Computed values

Pd4Sn3 (No. 139) by DFT (r2SCAN) => optical absorption per unit volume of a small spherical particle in water between 400 and 700 nm 22 μm²/μm³, optical absorption per unit volume of a small spherical particle in water between 700 and 1350 nm 3.7 μm²/μm³
ZnN4H8Cl2 (No. 12) by r2SCAN+rVV10 => avg. Bader charge (Zn) 1.25 e, avg. Bader charge (N) -0.79 e, avg. Bader charge (H) 0.43 e, avg. Bader charge (Cl) -0.75 e